With r2SCAN, we obtain for Ge2ZrTiO6 (#107) an E_form of -2.4 eV atom⁻¹.
With PBEsol, we obtain for GdAg3Si2 (#191) an E_form of -0.2 eV atom⁻¹.
Calculations on SbBN2 (P3m1) with LDA (remark: doubtful: it includes the strain energy of another functional's geometry) yield an E_form of 0.2 eV atom⁻¹.
Calculations on Lu5Ni2Cd4 (#55) with PBE yield an E_form of -0.4 eV atom⁻¹.
With PBE, we obtain for Pb3SnF10 (Pmmm) an E_form of -2.3 eV atom⁻¹.
With r2SCAN, we obtain for WAs (#186) an E_form of 0.5 eV atom⁻¹.
With LDA, we obtain for CdCuO2 (#160) an E_form of -0.8 eV atom⁻¹.
With SCAN, we obtain for BaPbHf2O6 (#123) (remark: doubtful: it includes the strain energy of another functional's geometry) an E_form of -3.3 eV atom⁻¹.
With MS2, we obtain for AlInN2 (#6) (remark: doubtful: it includes the strain energy of another functional's geometry) an E_form of -0.4 eV atom⁻¹.
With optB88-vdW, we obtain for InBi3Te3 (#160) an E_form of -0.1 eV atom⁻¹.
Calculations on CaPbTi2O6 (#123) with r2SCAN yield an E_form of -3.0 eV atom⁻¹.
Calculations on AgZnN (#194) with PBEsol yield an E_form of 0.5 eV atom⁻¹.
With rSCAN, we obtain for LiBiTi2O6 (#25) (remark: doubtful: it includes the strain energy of another functional's geometry) an E_form of -2.6 eV atom⁻¹.
Calculations on ZnSb2P2I2 (#160) with LDA yield an E_form of -0.1 eV atom⁻¹.
Calculations on VWMo2Si8 (#119) with AM05 yield an E_form of -0.6 eV atom⁻¹.
Calculations on Sr2CdOsO6 (Fm-3m) with SCAN (remark: doubtful: it includes the strain energy of another functional's geometry) yield an E_form of -2.0 eV atom⁻¹.
With PBEsol, we obtain for Ba3HfPb2O9 (#123) (remark: doubtful: it includes the strain energy of another functional's geometry) an E_form of -2.4 eV atom⁻¹.
With rSCAN, we obtain for In2GaSb2As (#156) (remark: doubtful: it includes the strain energy of another functional's geometry) an E_form of -0.2 eV atom⁻¹.
Calculations on FeBS3 (#167) with PBE yield an E_form of -0.3 eV atom⁻¹.
With PBEsol, we obtain for KScZr2O6 (#121) an E_form of -3.1 eV atom⁻¹.
With PBE, we obtain for TaNiGe2 (I4/mmm) an E_form of 0.1 eV atom⁻¹.
Calculations on CdSnSeTe (#123) with PET-MAD-S 1.6 (machine-learned potential) yield an E_form of -0.4 eV atom⁻¹.
With PET-OMat-S (machine-learned potential), we obtain for CuAu-type InGaAs2 an E_form of -0.3 eV atom⁻¹.
With PET-OMat-S (machine-learned potential), we obtain for cubic PdS2 an E_form of -0.2 eV atom⁻¹. Measurements on PdS2 (Pbca) find a formation enthalpy of -81.2 kJ/mol, or -0.281 eV/atom (298 K).